Computed values

PET-OMat-S (machine-learned potential) predicts that orthorhombic intermetallic Ti5Tl3 (space group #65) has a bulk modulus of 94 GPa.